{"compound": "W8Os2C7", "space_group": "R-3m", "system": "wavelength: 633, thickness: 10", "method": "r²SCAN, from the optical spectrum", "plasma energy of the free electrons [eV]": 3.35}
{"compound": "YCo3Zn2", "space_group": "P6/mmm", "system": "wavelength: 633, thickness: 10", "method": "r²SCAN, from the optical spectrum", "plasma energy of the free electrons [eV]": 4.42}
{"compound": "MgOsSi", "space_group": "P4/nmm", "system": "wavelength: 633, thickness: 10", "method": "r²SCAN, from the optical spectrum", "plasma energy of the free electrons [eV]": 3.37}
{"compound": "NdSbTe", "space_group": "P4/nmm", "system": "wavelength: 633, thickness: 10", "method": "PBEsol, from the optical spectrum", "plasma energy of the free electrons [eV]": 4.37}